* CsLiCl2 (P4/nmm): r²SCAN electronic contribution to the dielectric constant from r2SCAN 2.53
* MgIBr (P-3m1): r²SCAN electronic contribution to the dielectric constant from r2SCAN 3.62
* Be4TeSe3 (R3m): r²SCAN electronic contribution to the dielectric constant from r2SCAN 5.97
* PbFCl-type strontium fluoroiodide: r²SCAN electronic contribution to the dielectric constant from r2SCAN 3.23
* johachidolite (CaAlB3O7): r²SCAN electronic contribution to the dielectric constant from r2SCAN 3.00
* NaAlSe2 (I4/mcm): r²SCAN electronic contribution to the dielectric constant from r2SCAN 4.99
* RbBr2F (P4/mmm): r²SCAN electronic contribution to the dielectric constant from r2SCAN 3.32
* zirconium dichloride (R-3m): r²SCAN electronic contribution to the dielectric constant from r2SCAN 8.97
* thallium fluoride (Pbcm): r²SCAN electronic contribution to the dielectric constant from r2SCAN 4.45
* inverse perovskite strontium lithium hydride (Pm-3m): r²SCAN electronic contribution to the dielectric constant from r2SCAN 4.28
* magnesium iodide (P4_2/nmc): r²SCAN electronic contribution to the dielectric constant from r2SCAN 3.38
* orthorhombic barium pyrophosphate: r²SCAN electronic contribution to the dielectric constant from r2SCAN 2.61
* scandium fluoride (Pm-3m): r²SCAN electronic contribution to the dielectric constant from r2SCAN 2.12
* Tl2Zn3S4 (P-4m2): r²SCAN electronic contribution to the dielectric constant from r2SCAN 7.46
* CaBe3O4 (Ama2): r²SCAN electronic contribution to the dielectric constant from r2SCAN 2.95
* HgCd2F6 (Immm): r²SCAN electronic contribution to the dielectric constant from r2SCAN 2.87
* CsLi2F3 (Cmc2_1): r²SCAN electronic contribution to the dielectric constant from r2SCAN 2.20
* LiCuO2 (Cmme): r²SCAN electronic contribution to the dielectric constant from r2SCAN 6.08
* As2O3 (I-43d): r²SCAN electronic contribution to the dielectric constant from r2SCAN 3.73
* YBi3(AsO4)4 (P1): r²SCAN electronic contribution to the dielectric constant from r2SCAN 4.29
* magnesium indium selenide (I-4): r²SCAN electronic contribution to the dielectric constant from r2SCAN 5.98
* Rb2SiS3 (C2/m): r²SCAN electronic contribution to the dielectric constant from r2SCAN 3.30
* BeSiN2 (Pna21): r²SCAN electronic contribution to the dielectric constant from r2SCAN 4.23
* wurtzite ZnS (P63mc): r²SCAN electronic contribution to the dielectric constant from r2SCAN 5.38 [measured: ZnS (phase not stated): electronic permittivity 5.105]